crystal, space group, system, functional, remark, result
PbGaSnH, P3m1, -, r2SCAN, -, cell volume per atom 21.3 Å³/atom
tetragonal cadmium cobalt oxide (CdCoO2), #123, -, LDA, not the ground state, density of electronic states g(E) within roughly 0.2 eV on either side of the Fermi level 1.254 states/eV per atom; average Fermi velocity 0.967 10⁵ m/s; DOS spin polarization near EF -95.64 %; largest atomic spin magnetic moment 2.579 μ_B
trigonal Mo2SeTe3, #164, "P-3m1 chemical order, 5% hetero-pairs", rev-vdW-DF2, -, ρ_calc 7.442 g/cm^3; mean distance to the closest neighbouring atom 2.677 angstrom; a-axis lattice constant 3.486 angstrom; c-axis length 27.72 angstrom
tetragonal calcium fluoride (CaF2), #123, -, PBE+D4, -, energy relative to the fluorite phase 261.3 meV atom⁻¹
Hg2Zn4Se3Te3, P3m1, +6.75% shear strain between [11-20] and [0001], PBEsol, without LO-TO splitting, highest Γ-point phonon frequency 226 cm⁻¹
monoclinic scandium aluminum gallium nitride (Sc4AlGaN6), #12, -, PBE, -, CBM effective mass 0.36 m_e
monoclinic gallium aluminum phosphide (GaAlP2), #8, "Cm chemical order, 50% hetero-pairs", AM05, doubtful: it includes the strain energy of another functional's geometry, ΔE relative to the Cm ordered structure (44% unlike pairs) 0.348 meV atom⁻¹
monoclinic HfO8SiTiZr, #3, -1% isotropic strain within the (100) plane, PBEsol, -, CBM effective mass 1.00 m_e